DFT results

Compound & Symmetry & Case & Method & Remark & Result \\
\hline
Nb2O3 & C2/c, #15 & electrons & r²SCAN + SOC & The undoped crystal's own electrons and holes change the coefficient by 10 μV/K or more up to 10²¹ per cm³ at 300 K, up to 10²¹ at 600 K and up to 10²¹ at 900 K, and the second set's often at heavier doping and lower temperature too. Those values, of which some even have their sign reversed, hang on the overlap, and on giving electrons and holes the same relaxation time. r2SCAN can close a real gap. HSE06 gives these bands no gap & peak τ-scaled power factor σS²/τ at 600 K 0.065 ×10¹⁰ W/(m K² s); peak τ-scaled power factor σS²/τ at 900 K 0.29 ×10¹⁰ W/(m K² s) \\
GeO6SbSc & P42nm, #102 & - & r2SCAN meta-GGA & - & phonon free energy at 50 K 76 meV per atom; phonon free energy at 100 K 75 meV per atom; phonon free energy at 200 K 69 meV per atom; phonon free energy at 298 K 57 meV per atom; phonon free energy at 600 K -16 meV per atom; phonon free energy at 1000 K -167 meV per atom \\
Sr3Cr2TiO9 & C2 & - & r²SCAN+U and PBEsol+U & - & electronic contribution to the dielectric constant 9.84; lattice contribution to the permittivity ε_latt 64.7; RI 3.14; birefringence magnitude 0.811; reflectance in the transparent region below the gap 0.267; electronic polarizability αe 30.5 Å³ per formula unit \\
O6Sr3Y2 & I4/mmm, #139 & holes & r²SCAN + SOC & - & thermoelectric power at 300 K and a carrier density of 1e+18 cm⁻³ 573 uV/K; thermoelectric power at 300 K and a carrier density of 1e+19 cm⁻³ 374 uV/K; thermoelectric power at 300 K and a carrier density of 1e+20 cm⁻³ 179 uV/K; thermoelectric power at 300 K and a carrier density of 1e+21 cm⁻³ 67 uV/K \\
O5PdSe2 & C2/c, #15 & - & r²SCAN+rVV10 & - & phonon free energy at 50 K 67 meV per atom; phonon free energy at 100 K 65 meV per atom; phonon free energy at 200 K 54 meV per atom; phonon free energy at 298 K 36 meV per atom; phonon free energy at 600 K -56 meV per atom; phonon free energy at 1000 K -232 meV per atom \\
CRu3Sc & Pm-3m, #221 & - & r2SCAN meta-GGA & without LO-TO splitting & highest optical phonon frequency at Γ 518 cm^-1 \\
BaMn2O(PO4)2 & C2 & at 300 K & r²SCAN+U & - & a-axis lattice thermal conductivity 4.2 W/(m K); κL along b 2.8 W/(m K); c-axis lattice thermal conductivity 1.2 W/(m K) \\
Ga3AsS3 & Cm & - & HSE06 + SOC & - & thermopower S (undoped, T = 900 K) -480 uV/K \\
MgTa3Ru4 & I4/mmm & - & r2SCAN meta-GGA & - & ΔSC 0.094 meV; relative spread of the superconducting gap 110 %; London length λL 69 nm; ξ 580 nm; Sommerfeld constant γ including the electron-phonon factor (1 + λ) 13 mJ/(K² mol of formula units); N(EF) for both spins 0.49 per eV per atom \\
Sc2TeO6 & P321 & - & r2SCAN meta-GGA & - & maximum thickness-shear-mode (TSM) coupling coefficient k² 0.3 %; largest effective transverse piezoelectric coefficient of a clamped film 0.24 C/m2; highest figure of merit for piezoelectric energy harvesting 0.4 GPa \\
tetragonal Si3Ta5 & - & 300 K & r2SCAN meta-GGA & - & percentage ratio of third-order to harmonic forces under classical thermal sampling 11; percentage of the inverse lifetime of heat-carrying phonons due to four-phonon collisions 4; percent of lattice heat conduction due to interband phonon tunneling 1 \\
FeO4Ta & Pbcn, #60 & - & r²SCAN+U & - & one-dimensional r.m.s. amplitude of vibration of iron atoms at 298 K 0.070 Å; one-dimensional r.m.s. amplitude of vibration of tantalum atoms at 298 K 0.056 Å; one-dimensional r.m.s. amplitude of vibration of oxygen atoms at 298 K 0.072 Å \\